Simulation summary

formula; space group; system; method; remark; result
zircon (ZrSiO₄); -; complex formed by a fluorine-for-oxygen substitution and an interstitial hydrogen atom, charge state 0; r²SCAN; such values missed their lab check, which had only other elements; "Zr 3d XPS binding energy shift from the pristine host (initial-state approximation, one atom 2.3 Å away from the defect center) 0.27 eV; Zr 3d XPS binding energy shift from the pristine host (initial-state approximation, one atom 2.5 Å away from the defect center) 0.14 eV; Zr 3d XPS binding energy shift from the pristine host (initial-state approximation, one atom 4.1 Å away from the defect center) -0.18 eV; Zr 3d XPS binding energy shift from the pristine host (initial-state approximation, one atom 4.5 Å away from the defect center) 0.15 eV"
Me-amd adsorbed on Ru(10-15) precovered with 17.7 Si per nm²; -; 1.69 nm² cell, Me-amd: N,N'-dimethylacetamidinate; optB88-vdW//rev-vdW-DF2; "the same calculation in rev-vdW-DF2 missed its lab check on clean surfaces; the surface itself rearranges; the layer rearranges into a lower form than its reference; the layer is metastable"; formation energy w.r.t. CH₄(g) + NH₃(g) + H₂(g) 2.48 eV
a-InGaO (In:Ga = 1:1); -; O atom (neighbours Ga at 1.91 Å (which has 5 O), In at 2.09 Å (6 O), In at 2.11 Å (5 O)), sample 5, generated by quenching, no defect introduced, smeared by 1 eV, energy axis anchored to the peak position measured for ZnO; LAK with a full core hole on r2SCAN geometries; "such values missed their lab check; a learned potential made the glass"; "O K-edge absorption onset at a cross section of 0.25 Mb 531.53 eV; intensity-weighted mean energy of the O K-edge absorption (528–548 eV) 538.63 eV; X-ray absorption peak energy Ep (O K edge, 1st of 2 peaks) 532.9 eV; absorption peak position E_peak at the O K edge (peak 2 of 2) 540.0 eV"
β-Si₃N₄(0001) with 6.0 NH₂/nm² and 6.0 NH/nm²; -; "band of the N-H stretch of weakly hydrogen-bonded NH bonded to two Si (the higher in wavenumber of 2 such; one mode per cell) at the reacting site before the step N-HfCl3* + NH3 → N-HfCl2(NH2)* + HCl (earlier: HfCl4 binds at N-H and loses Cl as HCl), 1.5 nm² surface cell"; rev-vdW-DF2; such values missed their lab check in r2SCAN+rVV10; harmonic frequency 3389 cm^-1
reactant complex of the gas-phase abstraction Ru(cod)(CO)3 + O → Ru(cyclo[CH2CH2CHCHCH2CHCHCH])(CO)3 + OH; -; "triplet; cod: 1,5-cyclooctadiene"; ωB97M-V//ωB97X-D3(BJ); not checked against measurements; H_rel (298 K, separated reactants as zero) -113.5 kJ/mol
α-cristobalite SiO2(101) with 4.9 single silanols per nm²; -; "band of the bend of OH bonded to Si (mixed with the Si-O stretch of OH bonded to Si; motion of the slab's own bonds; the 2nd highest in wavenumber of 3 such; one mode per cell) at the reacting site after the step Ta-O-H* + HfCl4 → Ta-O-HfCl3* + HCl (earlier: TaCl5 binds at O-H and loses Cl as HCl, then H2O replaces the grafted group's Cl with OH, releasing HCl (four times)), 1.6 nm² cell"; PBEsol; "such values missed their lab check in r2SCAN+rVV10; the product may have lower forms"; harmonic frequency 941 cm^-1
Si on Ga's site near the interface of Al2O3 on cation-terminated In0.5Ga0.5As(001); -; 3.7 Å into the In0.5Ga0.5As from interface 1, the upper cation-terminated (001) face of In0.5Ga0.5As against Al2O3; HSE06; "one site in one model; one charge is only metastable; includes a wider rearrangement of the stack; this method missed its lab check"; "(+1/0) charge transition level above the VBM of In₀.₅Ga₀.₅As 1.27 eV; (+1/-1) charge transition level above the VBM of In₀.₅Ga₀.₅As 1.15 eV; (0/-1) charge transition level above the VBM of In₀.₅Ga₀.₅As 1.02 eV"
a-InGaO (In:Ga = 1:5); -; Ga atom (bonded to 4 O at 1.81 to 1.84 Å), undefected host, quenched structure no. 5; r2SCAN with semicore states; "such values missed their lab check; a learned potential made the glass"; C_Q(⁷¹Ga) 11.4 MHz
protonolysis reaction NbCl₅(g) + HBr(g) → NbBrCl₄(g) + HCl(g); -; -; r2SCAN-D4//ωB97X-D3(BJ); the same calculation in ωB97M-V missed its lab check on transition metals' reaction enthalpies; ΔrH(298 K) 0.5 kJ/mol
copper; #225; substitutional Co-F pair (both on Cu sites), 108 sites, pair separation 4.61 Å, site-to-site distance 4.37 Å, zero shared host neighbours; r²SCAN; -; "minimum F-Cu distance 2.25 Å; off-center displacement of F 0.40 Å"
a-GaZnO (Ga:Zn = 5:1); -; "Ga atom (bonded to 5 O; 3.30 Å from the defect) at an O vacancy holding one H (charge +1; as H on metal; the missing O was bonded to 3 Ga; nearest metals Ga at 1.7 Å, Ga at 2.3 Å, Ga at 2.5 Å, Ga at 2.9 Å and Ga at 3.3 Å)"; r²SCAN; "not checked against measurements; a learned potential made the glass; without the cell's charged background, about 0.2 eV higher per unit of positive charge; with the core hole its sign may differ"; "initial-state Ga 1s core-level shift (CLS) from the mean Ga binding energy in the defect-free film 0.09 eV; initial-state ΔBE(Ga 1s) vs. the same atom without the defect 0.03 eV"
CuAu-I ordered InGaAs2; P-4m2; Be on Ga's site, In and Ga in alternate (001) planes (the real alloy is mostly random), charge -1, D2d symmetry, local vibrational mode: the highest of 2, 2-fold degenerate; PBEsol at r2SCAN's lattice; -; vibrational wavenumber in the harmonic approximation using a cell with 64 sites and a single k point 448 cm^-1
F_O defect in a-Ga-Zn-O (Ga/Zn = 1/5); -; O site originally coordinated by four Zn atoms at 1.82, 2.05, 2.12 and 2.18 Å; HISS; "a learned potential made the glass; not checked against measurements; one site in one model"; Fermi level, counted upwards from the conduction band minimum, at which the ion takes two electrons and parts into a neutral O vacancy and a distant ion (charge +1) -0.06 eV
cubic gallium(III) phosphide; -; complex formed by a tellurium-for-phosphorus substitution and an interstitial hydrogen atom, charge 0, C3v symmetry, local vibrational mode: the 2nd highest of 2, a bend or wag of H across its bond to Ga, 2-fold degenerate; r²SCAN; the cell may be too small; "harmonic vibrational frequency 813 cm^-1; vibrational wavenumber in the harmonic approximation using a cell with 64 sites and a single k point 843 cm^-1; harmonic LVM frequency ω after D-for-H substitution at the defect 584 cm^-1"
CdTe (F-43m) with Al on 1.56% of the Cd sites (2.3×10²⁰ cm⁻³); -; periodic array of neutral dopants, at the undoped r2SCAN+rVV10 lattice, no spin-orbit coupling; r²SCAN; not checked against measurements; "VBM shift upon doping, with host-core alignment -0.024 eV; unfolded spectral weight of the valence band maximum 97 %; Al character of the VBM 0.0 %; ΔEC on doping (host-core aligned) -0.046 eV; Bloch spectral weight of the CB edge 98 %; projection of the CBM state onto Al 1.3 %"
Ti-site Nb in amorphous Ti₄₇N₃₃O₂₀; -; average over sites; PBEsol on r2SCAN geometries; "not checked against measurements; a learned potential made the glass; sites were chosen for an easy hop of the host's atom"; "impurity–vacancy binding energy with a neighboring V_Ti (positive values mean attraction) -0.01 eV; vacancy exchange barrier with a neighboring Ti vacancy 1.26 eV; vacancy-mechanism activation energy referenced to Ti self-diffusion, ΔEm − Eb with Eb positive for attraction 0.23 eV"
ordered Hf₀.₅Zr₀.₅O₂; #7; complex formed by a scandium-for-hafnium substitution and a scandium-for-hafnium substitution, polar orthorhombic phase, Hf and Zr in alternate (001) planes, charge -1, spin 1/2, about C1 symmetry, nucleus: O with 2 Zr at 2.04 to 2.14 Å and 1 Hf at 2.15 Å, 2.77 Å from the atom with the most spin; r2SCAN on HSE06 geometries; this charge is never the stable one; "¹⁷O quadrupolar coupling constant CQ 1.99 MHz; net unpaired spin inside the atomic Voronoi polyhedron 0.026 electrons"
a-InGaO (In:Ga = 2:1); -; "O atom (bonded to 3 In and 1 Ga; 2.89 Å from the defect) at interstitial H (charge +1; as a hydroxyl; nearest metals Ga at 2.6 Å, In at 2.7 Å, In at 2.8 Å, In at 2.8 Å and Ga at 3.1 Å)"; LAK on r2SCAN geometries; "such values missed their lab check; a learned potential made the glass; the sign means little, as η is near 1"; ¹⁷O NMR quadrupolar coupling parameter C_Q 2.22 MHz
otherwise clean Si0.5Ge0.5(001)-2×1, strained to the lattice of Si (−2.0%); -; "reaction In(CH3)2* → InCH3* + CH3* (decomposition of an adsorbed fragment; the group's CH3 moves to a surface Si atom that is three or more bonds from its site, and its In atom bonds to a surface Si atom that is two bonds from its site) at the two atoms of one dimer (Si-In(CH3)2 and Si-CH3), 2.36 nm² cell"; HSE06-D3(BJ)//r2SCAN+rVV10; "r2SCAN+rVV10 missed its lab check on barriers; a state with two lone dangling bonds may have a lower, spin-polarized form; one random arrangement of the alloy"; "forward barrier from the beginning of the reaction path 0.01 eV; energy barrier of the reverse step 1.32 eV"
glassy Ga₂O₃; -; "O atom (bonded to 3 Ga; 2.81 Å from the defect) at interstitial H (charge -1; as H on metal; nearest metals Ga at 1.6 Å, Ga at 2.0 Å, Ga at 2.7 Å, Ga at 2.9 Å and Ga at 2.9 Å)"; LAK on r2SCAN geometries; "such values missed their lab check; a learned potential made the glass; usually not the lowest form at this charge"; ¹⁷O NMR quadrupolar coupling parameter C_Q 6.00 MHz
CH₃CH₂CH₂N(CH₃)CH₃ on Al-terminated Ni₂Al₃(101̄1); -; -; r2SCAN+rVV10//rev-vdW-DF2; the same calculation in rev-vdW-DF2 missed its lab check on binding energies; "ΔG_ads (harmonic approximation, 200 °C, 10 Pa) 0.14 eV; ΔG_ads (harmonic approximation, 300 °C, 10 Pa) 0.41 eV; ΔG_ads (harmonic approximation, 400 °C, 10 Pa) 0.68 eV"
MoCp2Cl2 adsorbed on Mo(110) precovered with 5.7 CH3 per nm²; -; 1.75 nm² cell; RPBE//rev-vdW-DF2; "the same calculation in rev-vdW-DF2 missed its lab check on clean surfaces; an adsorbed state may be short-lived; it may split as it lands"; E_ads − E_ads(clean surface), positive if weaker 2.31 eV
near-interface O vacancy in Al₂O₃/Ge(001); -; 0.6 Å deep in amorphous Al₂O₃, measured from interface 2, the lower (001) face of Ge, at a site with 1 Al and 2 Ge nearest neighbours; r²SCAN; "one site in one model; includes a wider rearrangement of the stack; not converged with the cell's size; the same calculation in HSE06 missed its lab check"; effective U for charge state -1 -1.20 eV
excess sulfur atom in a-Ru₅₀Ta₅₀; -; in one cell, at the highest saddle of the easiest endless path, with nearby atoms Ru 2.30, Ta 2.32, Ta 2.34, Ta 2.41, Ru 2.64, Ta 2.66, Ta 2.89 Å away, without zero-point energy; PBEsol on rescaled r2SCAN geometries; "not checked against measurements; for H in metallic glasses such barriers are mostly above the measured ones; a learned potential made the glass"; "activation energy Qp for permeation from gaseous triplet S₂ on a per-atom basis 0.03 eV; diffusion barrier 2.14 eV"